First-principles data

PBE gives NbN/10 ML AlN/GaN under +0% strain with In in channel plane 2 (remark: planes in order from the GaN) a sheet density of 29.1 10¹²/cm², a minimum nitride-plane buckling of 0.57 Å, a two-dimensional electron gas (2DEG) depth of 3.76 Å and a subband splitting energy of 0.845 eV. LDA predicts that −2%-strained GaN heterostructure with five AlN and then three GaN monolayers, a top layer of MoN and indium in plane 2 of the channel (remark: planes in order from the GaN) has a sheet density of 11.9 10¹²/cm², an average potential barrier height of 1.61 eV, a minimum nitride-plane buckling of 0.58 Å, a two-dimensional electron gas (2DEG) depth of 3.51 Å and a subband splitting energy of 1.04 eV. DFT-PBEsol gives Hf on nitride planes Al·Ga·Al·Al·Ga·Al·Al·Ga·Al·Al on GaN at −1% strain, In in channel plane 2 (remark: planes in order from the GaN) a sheet density of 15.6 10¹²/cm², an average potential barrier height of 1.12 eV, a minimum nitride-plane buckling of 0.58 Å, a two-dimensional electron gas (2DEG) depth of 3.35 Å and a subband splitting energy of 0.954 eV. PBE gives HfN on nitride planes Al·Al·Al·Al·In·Al on GaN at +0% strain, In in channel plane 5 (remark: planes in order from the GaN) a sheet density of 6.76 10¹²/cm², a minimum nitride-plane buckling of 0.57 Å, a two-dimensional electron gas (2DEG) depth of 10.3 Å and a subband splitting energy of 0.565 eV. PBE gives the AlN/GaN heterostructure at −2% strain (NbC gate, 13 ML barrier, In in layer 4 of the channel) (remark: planes in order from the GaN) a sheet density of 23.5 10¹²/cm², an average potential barrier height of 2.07 eV, a minimum nitride-plane buckling of 0.60 Å, a two-dimensional electron gas (2DEG) depth of 8.11 Å and a subband splitting energy of 1.15 eV. DFT-PBEsol gives TaC/10 ML AlN/GaN under +0% strain with In in channel plane 2 (remark: planes in order from the GaN) a sheet density of 14.8 10¹²/cm², an average potential barrier height of 2.01 eV, a minimum nitride-plane buckling of 0.57 Å, a two-dimensional electron gas (2DEG) depth of 3.67 Å and a subband splitting energy of 0.820 eV. PBE predicts that TiN/(AlN)_7/GaN (ε = −1%, In in channel layer no. 3) (remark: planes in order from the GaN) has a sheet density of 13.5 10¹²/cm², an average potential barrier height of 1.87 eV, a minimum nitride-plane buckling of 0.59 Å, a two-dimensional electron gas (2DEG) depth of 5.95 Å and a subband splitting energy of 1.01 eV. LDA predicts that the −1%-strained heterostructure on GaN with the barrier sequence (AlN)_11(GaN)_2, a top contact of TiC and In incorporated in channel plane 3 (remark: planes in order from the GaN) has a sheet density of 16.5 10¹²/cm², an average potential barrier height of 2.39 eV, a minimum nitride-plane buckling of 0.56 Å, a two-dimensional electron gas (2DEG) depth of 5.55 Å and a subband splitting energy of 1.06 eV. LDA gives Sc on nitride planes Al·Al·Al·Al·Al·Al·Al·Al·Al·Al·Al·Al·Al·Al on GaN at −1.4% strain, In in channel plane 4 (remark: planes in order from the GaN) a sheet density of 45.9 10¹²/cm², an average potential barrier height of 1.40 eV, a minimum nitride-plane buckling of 0.56 Å, a two-dimensional electron gas (2DEG) depth of 7.40 Å and a subband splitting energy of 1.04 eV.